Formula  Space group  Case  Theory  Remark  Result
gaseous Ni3(hfac)6  -  from the crystal with space group P21/c, 4 formula units per primitive cell, an ordered model of a disordered crystal  r²SCAN on an unrelaxed geometry taken from a crystal  -  E[S = 2] − E[S = 3] 73 kJ/mol; E[S = 1] − E[S = 3] 153 kJ/mol; E[S = 4] − E[S = 3] 240 kJ/mol; E[S = 0] − E[S = 3] 455 kJ/mol
interstitial H near the interface of orthorhombic HfO2(100) on amorphous SiO2  -  2.8 Å into the amorphous SiO2 from interface 2, bonded to 1 O at charge +1, bonded to 1 Hf + 1 Si at charge -1  HSE  one site in one model; a metastable level; its depth differs with its charge; this method missed its lab check; includes rebonding  offset ΔQ of the potential energy minima in the configuration coordinate diagram, 0/-1 5.3 amu^½ Å
β-Si3N4 (0001) with surface densities of 6.0 nm⁻² for NH2 and 6.0 nm⁻² for NH  -  intact adsorbed BuOH, coverage 0.67 per nm²  r²SCAN on r²SCAN+rVV10 geometries  -  vacuum-level shift upon adsorption (vs. the adsorbate-free surface) 0.18 eV
HNEt2 adsorbed on Si(111), with one H on each top Si atom  -  coverage 0.87 per nm², intact  r²SCAN+rVV10  -  distortion energy of the surface on adsorption 0.00 eV; adsorbate preparation energy 0.00 eV; interaction energy of the deformed adsorbate and surface -0.32 eV; nonlocal dispersion component of E_ads -0.24 eV
α-cristobalite SiO2(101) slab with 4.9 single Si–OH groups per square nanometer of surface  -  reaction O-H* + SnBr4 → O-SnBr3* + HBr (first ligand exchange), 1.63 nm² cell  RPBE//r²SCAN+rVV10  r2SCAN+rVV10 missed its lab check on barriers  Ea (from the adsorbed state) 1.14 eV; E(TS) − E(separated reactants) 1.46 eV; activation barrier for the reverse reaction, starting from the adsorbed products 0.61 eV; largest energy rise from any state to any later state along the reaction coordinate, including product desorption 1.46 eV
bare monoclinic HfO2(001)  -  C atom (in C6H16NSi; bonded to H, N and 2 C; one of 2 alike) of reacted SiH3(NiPr2) (split into C6H16NSi (on Hf and O) and H (on Hf)), coverage 0.95 per nm²  r²SCAN+rVV10  the surface is metastable, as it has a lower form; other products may be lower  internuclear distance of the carbon-hydrogen bond 1.09 Å; internuclear distance of the carbon-nitrogen bond 1.48 Å; internuclear distance of the carbon-carbon bond 1.53 Å; height z (z = 0 at the top heavy atom of the adsorbate-free surface) 3.0 Å
a-InGaZnO4 (low density, 4.75 g/cc)  -  O atom (neighbours In at 2.08 Å (which has 4 O), In at 2.09 Å (5 O), In at 2.13 Å (3 O); 2.43 Å from the defect) at an O vacancy (charge 0; the missing O was bonded to 2 In and 1 Ga; nearest metals In at 1.5 Å, Ga at 1.7 Å, Zn at 2.5 Å, In at 2.7 Å and Ga at 3.0 Å)  r²SCAN ΔSCF  not checked against measurements; a learned potential made the glass; includes a lasting rearrangement of the glass  O 1s binding energy relative to the average for oxygen in the defect-free film -0.14 eV
monoclinic ZrO2  P21/c  Cd on Zr's site, net spin 1 μB at charge -1 and 0 μB at charge -2  HISS  one charge is never the lowest (negative U); such values missed their lab check  vertical photoluminescence energy for electron capture at charge -1 3.10 eV; vertical absorption energy for exciting an electron from the defect at charge -2 to the conduction band 5.79 eV
Rh  Fm-3m  decohesion at a (111) layer of nickel atoms substituting for rhodium, 4.0 Ni per nm² or 1 per 4 primitive cells of the plane, neutral cell, cut between atomic planes 2.19 Å apart  r²SCAN  r2SCAN probably overstates the clean faces' magnetism  energy per unit area to pull the two half-crystals rigidly apart by 0.25 Å 0.429 J m⁻²; energy per unit area to pull the two half-crystals rigidly apart by 0.45 Å 1.063 J m⁻²; energy per unit area to pull the two half-crystals rigidly apart by 0.65 Å 1.719 J m⁻²; energy per unit area to pull the two half-crystals rigidly apart by 0.9 Å 2.440 J m⁻²; energy per unit area to pull the two half-crystals rigidly apart by 1.4 Å 3.446 J m⁻²; energy per unit area to pull the two half-crystals rigidly apart by 2.2 Å 4.165 J m⁻²
GaAs  -  Se–Be defect pair (SeAs–BeGa), charge 0, C3v symmetry, local vibrational mode: the 2nd highest of 2  RPBE at r²SCAN's lattice  -  vibrational wavenumber in the harmonic approximation using a cell with 64 sites and a single k point 398 cm^-1
PtYGe2  Immm  r2SCAN structure, axes a < b < c  GGA-PBEsol  -  G/A (ballistic) across (111) 0.338 ×10¹⁵ S/m²
Al4Sb3As  P-43m  interstitial N (N_i), an ordered alloy  r²SCAN+rVV10 with HSE06 band edges  a lower state may be missing; spin-orbit coupling matters here, and is left out  charge-state transition level (1+/0) referenced to the VBM 0.29 eV; charge-state transition level (1+/0) under the CBM 1.13 eV; charge-state transition level (0/1−) referenced to the VBM 0.98 eV; charge-state transition level (0/1−) under the CBM 0.45 eV; charge-state transition level (1−/3−) referenced to the VBM 1.06 eV; charge-state transition level (1−/3−) under the CBM 0.36 eV
hydroxylated hexagonal La2O3(0001) (10.0 OH/nm²)  -  O atom (bonded to H and C, and to La of the surface; donating an H bond to O) of intact adsorbed acetylacetone (enol), coverage 0.83 per nm²  r²SCAN ΔSCF on r²SCAN+rVV10 geometries  not checked against measurements; one of several forms of this termination; the surface is metastable, as it has a lower form; at best metastable, as a reacted form is lower; a bond of the surface opens; a little less sure, as it converged slowly  ΔEB O 1s vs. gas-phase Hacac O bonded to H and C -3.06 eV; final-state (screening) part of the O 1s shift (relative to O bonded to H and C in gaseous Hacac) -1.28 eV
Cu_Ti at the Σ5 (310)[001] symmetrical tilt grain boundary in B1 TiN  -  substituting on the most open Ti site, one solute atom per 0.57 nm²  r²SCAN  not checked against measurements  energy of the segregated solute minus that of the solute on a substitutional site in bulk TiN -0.92 eV
an As vacancy near the interface of Al2O3 on As-terminated GaAs(001)  -  3.6 Å into the GaAs from interface 1, the upper As-terminated (001) face of GaAs against Al2O3, at a site bonded to 4 Ga  HSE  one site in one model; a metastable level; includes a wider rearrangement of the stack; the defect moves or rebonds away from this site; this method missed its lab check; includes rebonding  Franck–Condon (vertical) charge transition level, +1 → 0, above the GaAs valence band edge 1.22 eV; structural relaxation energy after vertical charging, q = +1 to q = 0 0.48 eV; Franck–Condon (vertical) charge transition level, 0 → +1, above the GaAs valence band edge 0.23 eV; structural relaxation energy after vertical charging, q = 0 to q = +1 0.52 eV; offset ΔQ of the potential energy minima in the configuration coordinate diagram, +1/0 7.3 amu^½ Å
clean Si0.5Ge0.5(100)-p(2×2) with buckled dimers  -  etch step (*Ge)2(*SiF)GeF → (*Ge)2GeF2 + *Si (F moving from its neighbour; once the site has reacted with 1 F2), 1.22 nm² cell  HSE06-D3(BJ)//r²SCAN+rVV10  not checked against measurements; one random arrangement of the alloy  reaction energy 2.44 eV; reaction energy (to the product, at the best site found) 2.32 eV